Simulation summary

DD-PBE0 on HSE06 geometries predicts that Si-site B (B_Si) in sinoite (Si2N2O) (charge +1, spin 1, about C1 symmetry, nucleus: N with 1 B at 1.65 Å and 2 Si at 1.80 to 1.82 Å, 2.66 Å from the atom with the most spin) has a ¹⁴N isotropic hyperfine coupling constant of 15.6 MHz, a ¹⁴N dipolar HFCC A_dip (A∥ = A_iso + 2A_dip) of 19.5 MHz, an e²Qq/h (¹⁴N) of 4.09 MHz and an integrated spin magnetization in the atom's Voronoi volume of 0.819 electrons.
HSE06+rVV10 on r2SCAN+rVV10 geometries gives one Re atom on free-standing pristine monolayer 1T-HfSe2 (where it lands, in a periodic sheet of 48 atoms) a HOMO energy relative to the vacuum level on the atom's side of -5.44 eV and an energy of the lowest unoccupied state referenced to the atom-side vacuum level of -4.73 eV.